Simulation summary

## monoclinic KO3Cl in P21/m, (010) surface, 8.4 Å film
r²SCAN results
electron affinity (EA): 1.19 eV

## ordered LaGa0.5Al0.5O3 in I4/m, (100) surface, 8.1 Å thick
GGA-PBEsol results
electron affinity (EA): 2.95 eV

## ordered CdS0.75Se0.25 in P3m1, (11-20) surface, 6.4 Å thick
GGA-PBE results
electron affinity (EA): 4.10 eV

## Ga2AlAs3 in P3m1, (11-20) surface, 4.1 Å thick
HSE06@PBE results
electron affinity (EA): 3.36 eV

## hexagonal zinc telluride in P63mc, (11-20) surface, 10.7 Å thick
HSE06@PBE results
electron affinity (EA): 2.94 eV
experimental value: ZnTe (cubic, F-43m): electron affinity = 3.53 eV (298 K)

## ordered InAs0.5Sb0.5 in Pmn21, (100) surface, 6.8 Å thick
GGA-PBE results
electron affinity (EA): 4.33 eV

## NaSbTe2 in P3m1, (11-20) surface, 15.6 Å thick
optB86b-vdW results
remark: doubtful: the cells may differ in a second way, such as a distortion that only some of them made, so their differences needn't come from the stated change
electron affinity (EA): 4.32 eV

## ordered In0.6Ga0.4P0.6As0.4 in Imm2, (010) surface, 6.1 Å thick
PBE0 results
electron affinity (EA): 4.42 eV

## cadmium metavanadate (CdV2O6) in C2/m, (010) surface, 3.6 Å thick
HSE results
electron affinity (EA): 4.23 eV

## wurtzite cadmium telluride in P63mc, (11-20) surface, 11.5 Å thick
HSE06@PBE results
electron affinity (EA): 3.54 eV
experimental value: CdTe (zinc blende, F-43m): electron affinity = 4.3 eV

## Sn3SeTe2 in P-3m1, (11-20) surface, 4.5 Å thick
GGA-PBE results
electron affinity (EA): 3.70 eV

## ScInO3 in R-3, (0001) surface, 9.6 Å thick
HSEsol results
electron affinity (EA): 2.97 eV

## Pb2SSe in R-3m, (11-20) surface, 8.5 Å film
LAK results
electron affinity (EA): 3.18 eV

## InGaMgO4 in R3m, (11-20) surface, 5.0 Å thick
r²SCAN results
electron affinity (EA): 3.88 eV

## ordered GeS0.25Se0.75 in Pmc21, 2D sheet, 2-layer-thick film
r²SCAN results
remark: doubtful
electron affinity (EA): 3.51 eV

## ordered In0.2Al0.8Sb in R3m, (11-20) surface, 8.9 Å thick
r²SCAN results
electron affinity (EA): 4.02 eV

## Pb4SnS2Te3 in R-3m, (11-20) surface, 8.8 Å film
r²SCAN results
electron affinity (EA): 3.53 eV

## M'-type yttrium tantalate, (010) surface, 5.4 Å thick
GGA-PBEsol results
electron affinity (EA): 3.05 eV

## WSe2, neutral Se vacancy in a sheet, 36-atom cell
WC results
electron affinity (EA): 4.03 eV

## Ga2Al2SiO8 in C2/m, (001) surface, 22.5 Å thick
GGA-PBEsol results
electron affinity (EA): 5.09 eV

## tungsten dioxydibromide (WO2Br2) in Pmma, 2D sheet, 2-layer-thick film
LDA results
electron affinity (EA): 6.41 eV

## Ti2CO2 in I-4m2, (100) surface, 9.8 Å thick
GGA-PBEsol results
electron affinity (EA): 4.19 eV

## hafnium disulfide (HfS2) in P63/mmc, 2D sheet, thickness 1 layer
HSE results
electron affinity (EA): 5.77 eV

## Bi6TeS5Se3, 2D sheet
r2SCAN+D3(BJ) results
remark: doubtful
electron affinity (EA): 5.03 eV

## AsP, neutral As-on-P antisite (site 3 of 3) in a sheet, 36-atom cell
r2SCAN+rVV10 results
electron affinity (EA): 3.99 eV

## ordered Si0.5Ge0.5 in Cm, (010) surface, 6.0 Å film with H-terminated surfaces
GGA-PBE results
electron affinity (EA): 3.33 eV

## indium monotelluride (InTe) in I4/mcm, (101) surface, 8.1 Å thick
GGA-PBE results
electron affinity (EA): 4.00 eV

## ordered Ba0.5Sr0.5F2 in P4/nmm, (100) surface, 6.3 Å thick
GGA-PBE results
electron affinity (EA): 0.84 eV

## BiSbSe2Te, 2D sheet
GGA-PBE results
electron affinity (EA): 4.67 eV

## Hf2TiS6, neutral antisite Hf on the Ti sublattice (Hf_Ti) in a sheet, 36-atom simulation cell
GGA-PBEsol results
electron affinity (EA): 5.47 eV

## CdTeMoO6 in P-421m, 2D sheet, thickness 1 layer
GGA-PBE results
electron affinity (EA): 4.65 eV

## Mg3Zn2HgO6 in C2, (100) surface, 9.8 Å film
GGA-PBE results
electron affinity (EA): 4.62 eV